Simulation summary

Calculations on Fm-3m HoTe(100) on P63/mcm Nb5N6(0001) with r2SCAN+rVV10 yield a work of interfacial separation of 1.28 J m-2, a shortest distance across the interface of 2.77 Å and a work function difference (HoTe minus Nb5N6) of -0.39 eV. With r2SCAN+rVV10 with HSE06 band edges, we obtain for SrHfO3(010) covered by PbS(100) a valence band discontinuity ΔEv (positive if higher in PbS) of 2.87 eV. With r2SCAN+rVV10, we obtain for the InGaAs2(100) [zincblende (110)]/CsBr(110) interface a work of interfacial separation of 0.38 J m-2, a shortest distance across the interface of 3.19 Å and an interfacial dipole energy of 1.83 eV. Calculations on the hexagonal La(0001)/Cu2SiS3(010) interface with r2SCAN+rVV10 (remark: this method failed a lab check: work of separation) yield a work of interfacial separation of 2.25 J m-2. With HSE06, we obtain for N substituting for Si at the type-A NiSi2(111)/Si(111) interface (at a coverage of 1.95 × 10¹⁴ atoms cm⁻²) (remark: another sort of site lies lower; an idealized interface; the same calculation in r2SCAN failed its lab check) an energy difference ΔE for Si-site substitution in bulk-like Si, measured from the main interface site of 0.87 eV, a relative energy (Si site in the 3rd Si atomic layer vs. main interface site) of 0.87 eV, an energy at the substitutional site in the second Si atomic layer relative to the main interface site of 0.00 eV, an E_rel of the interface interstitial vs. the main interface site of -0.36 eV and a relative energy (Si site in bulk-like NiSi2 vs. main interface site) of 1.27 eV. With r2SCAN+rVV10, we obtain for Fm-3m ThSe(100) on I-42m Cu2CdSiTe4(001) a shortest distance across the interface of 2.71 Å and an interfacial dipole energy of -1.30 eV. With r2SCAN, we obtain for amorphous Al2O3 with a crystalline Mo3TiC4 overlayer, with 7 interfacial O atoms per nm² (remark: a learned potential made the glass) an electrode work function (WF) after interface cleavage of 5.309 eV. With r2SCAN, we obtain for WP2/Si(001) an interfacial energy of 1.35 J m-2. Calculations on I-42d ZnSnP2(110) on I-42d ZnSnAs2(110) with r2SCAN+rVV10 with HSE06 band edges (remark: not checked against measurements) yield a valence band discontinuity ΔEv (positive if higher in ZnSnP2) of -0.47 eV and a conduction band discontinuity ΔEc (positive if higher in ZnSnP2) of 0.60 eV. With r2SCAN+rVV10, we obtain for Pm-3m ScAl3(100) on P-4m2 InGaSb2(001) [zincblende (100)] (remark: this method failed a lab check: work of separation) a work of interfacial separation of 1.27 J m-2. With r2SCAN+rVV10, we obtain for a bilayer with PbI2 on top of PtTeS an Eb of 11.20 meV/Å², a van der Waals gap of 3.501 Å and an interface dipole potential step of -0.191 eV. With r2SCAN, we obtain for Cr/AlP(001) an interfacial energy of 1.51 J m-2.